Simulation summary

Sr-Pd-Ag compound Sr$_2$PdAg in Fm$\bar{3}$m, #225
functional: vdW-DF3-opt1
remark: doubtful: it includes the strain energy of another functional's geometry
energy relative to the P21/m phase: 42.81 meV atom⁻¹

V-Hg compound VHg in R$\bar{3}$m, #166
functional: vdW-DF-cx
remark: not the ground state; doubtful: it includes the strain energy of another functional's geometry
energy relative to the P21/m phase: 152.1 meV atom⁻¹

KHCl$_2$ in R$\bar{3}$m, #166
functional: LDA
remark: doubtful: it includes the strain energy of another functional's geometry
energy relative to the P21/m phase: -12.15 meV atom⁻¹

Cs-K-Mg-Pb compound CsKMgPb in Ama2, #40
functional: SCAN
energy relative to the P21/m phase: 9.31 meV atom⁻¹